DFT results

1. monoclinic AlInS2O in C2, monoclinic: DFT-PBEsol mixing enthalpy with respect to R32 InAlO3 and R32 InAlS3 114.6 meV per atom
2. triclinic AlInSO2 in P1, triclinic: MACE-MPA-0 (machine-learned potential) (remark: doubtful: the cell and its end members may not have kept one structure) mixing enthalpy with respect to R32 InAlO3 and R32 InAlS3 -4.205 meV per atom